Simulation summary

cupric oxide [P4₂/mmc] was studied in r2SCAN, where its density equals 6.14 g/cm³ and its cohesive energy equals 4.13 eV/atom. As measured, CuO (C2/c) has a density of 6.4 g/cm³ (293 to 298 K) and a cohesive energy of 744.8 kJ/mol, or 3.86 eV per atom (298.15 K, atomisation enthalpy at 298 K).
Within r²SCAN+rVV10, Al₂CdTe₄ [I-42m] is found to have a density of 5.02 g/cm³, an energy above competing phases of 16 meV/atom and a cohesive energy of 3.23 eV/atom. In experiments on Al2CdTe4 (defect chalcopyrite or defect stannite), the density is 5.1 g/cm³ (298 K).
Within r²SCAN+U, Li5V3Te7O30 [P1] is found to have a density of 4.65 g/cm³ and an energy above competing phases of 25 meV/atom.
FeMgLiH₇ [C222₁] was studied in r2SCAN, where its density equals 2.30 g/cm³, its energy above competing phases equals 36 meV/atom and its cohesive energy equals 2.65 eV/atom.
Within r2SCAN, BeMnB [Cmcm] is found to have a density of 5.21 g/cm³, a cohesive energy of 4.67 eV/atom and a states at Fermi level of 0.14 per eV per atom.
gold(I) chloride [Cmcm] was studied in rev-vdW-DF2, where its density equals 7.73 g/cm³. As measured, AuCl (I41/amd) has a density of 7.57 g/cm³.
VF4 [Fdd2] was studied in r²SCAN+U+rVV10, where its density equals 3.52 g/cm³ and its energy above competing phases equals 13 meV/atom. Measurements on VF4 (hexagonal) find a density of 3.25 g/cm³ (X-ray density).
Within r2SCAN, Ru₅FeTi₂B₂ [P4/mbm] is found to have a density of 9.14 g/cm³, an energy above competing phases of -22 meV/atom, a cohesive energy of 6.33 eV/atom and a states at Fermi level of 0.48 per eV per atom.
FeRb₂O₃ [Cmcm] was studied in r²SCAN+U, where its density equals 3.79 g/cm³ and its energy above competing phases equals 39 meV/atom.
La2MnH6 [Fm-3m] was studied in r2SCAN, where its density equals 5.65 g/cm³, its energy above competing phases equals 76 meV/atom, its cohesive energy equals 3.32 eV/atom and its states at Fermi level equals 0.29 per eV per atom.
Within r2SCAN, KSbO₂ [C2/c] is found to have a density of 4.25 g/cm³, an energy above competing phases of -37 meV/atom and a cohesive energy of 3.92 eV/atom.
LiNaRb₂O₂ [P4/nmm] was studied in r2SCAN, where its density equals 3.91 g/cm³ and its cohesive energy equals 2.97 eV/atom.
Within r2SCAN, Ti3NbHg2C2 [P3m1] is found to have a density of 9.17 g/cm³, a cohesive energy of 5.20 eV/atom and a states at Fermi level of 0.61 per eV per atom.
Within r²SCAN+rVV10, Au₃TlS₂ [R-3m] is found to have a density of 8.72 g/cm³, an energy above competing phases of 64 meV/atom and a cohesive energy of 3.48 eV/atom.
Within r2SCAN, Sn₂ZnMgK₄ [Pmma] is found to have a density of 2.68 g/cm³, an energy above competing phases of 6 meV/atom and a cohesive energy of 1.88 eV/atom.
MnCe₂N₃ [Immm] was studied in r2SCAN, where its density equals 7.60 g/cm³, its energy above competing phases equals -108 meV/atom, its cohesive energy equals 5.74 eV/atom and its states at Fermi level equals 0.70 per eV per atom.
Li4SrN2 [P42/mnm] was studied in r2SCAN, where its density equals 2.99 g/cm³ and its cohesive energy equals 2.94 eV/atom.
NiCrOs2O8 [Cmmm] was studied in r2SCAN, where its density equals 8.36 g/cm³, its cohesive energy equals 5.35 eV/atom and its states at Fermi level equals 0.23 per eV per atom.
HB₃O₅ [P2₁] was studied in r2SCAN, where its density equals 3.08 g/cm³, its energy above competing phases equals 83 meV/atom and its cohesive energy equals 6.12 eV/atom.
Within r²SCAN+D4, Mo₃PoTe₅ [P3] (no spin) is found to have a density of 7.82 g/cm³.
Within r²SCAN+rVV10, SCl₇B [R3m] is found to have a density of 1.98 g/cm³, an energy above competing phases of 33 meV/atom and a cohesive energy of 2.76 eV/atom.
Within r2SCAN, BaFe2(PO4)2 [P-1] is found to have a density of 4.56 g/cm³, an energy above competing phases of -12 meV/atom and a cohesive energy of 5.55 eV/atom.
Within r2SCAN, sodium sulfide [P2₁/m] is found to have a density of 2.04 g/cm³, an energy above competing phases of 43 meV/atom and a cohesive energy of 2.93 eV/atom. In experiments on Na2S (Fm-3m), the density is 1.86 g/cm³ (298 K) and the cohesive energy is 2.94 eV per atom (heats of formation).
Within r2SCAN, Ba4Pa2O9 [P63/mmc] is found to have a density of 6.29 g/cm³, an energy above competing phases of 173 meV/atom and a cohesive energy of 6.41 eV/atom.
PdMg₃P₂ [I-42d] was studied in r2SCAN, where its density equals 3.69 g/cm³, its energy above competing phases equals 98 meV/atom and its cohesive energy equals 3.35 eV/atom.
Within r²SCAN+rVV10, InCsSe₂ [I-4m2] is found to have a density of 5.19 g/cm³, an energy above competing phases of 48 meV/atom and a cohesive energy of 3.32 eV/atom.
MnSeI [Pmmn] was studied in r2SCAN, where its density equals 4.84 g/cm³, its energy above competing phases equals 65 meV/atom, its cohesive energy equals 3.02 eV/atom and its states at Fermi level equals 0.68 per eV per atom.
Within r2SCAN, TiH [R-3m] is found to have a density of 4.08 g/cm³, a cohesive energy of 3.87 eV/atom and a states at Fermi level of 0.766 per eV per atom.
IrTi₃H₄ [R32] was studied in r2SCAN, where its density equals 7.80 g/cm³, its energy above competing phases equals 155 meV/atom, its cohesive energy equals 4.31 eV/atom and its states at Fermi level equals 0.38 per eV per atom.
TlDyF4 [P4/mmm] was studied in r2SCAN, where its density equals 7.56 g/cm³ and its energy above competing phases equals 47 meV/atom.
Within PBE, BaY2NiO5 [Immm] is found to have a density of 6.04 g/cm³, an energy above competing phases of 92 meV/atom and a cohesive energy of 6.10 eV/atom.
NiCdFr₂F₆ [Fm-3m] was studied in r²SCAN+U, where its density equals 7.28 g/cm³ and its energy above competing phases equals 36 meV/atom.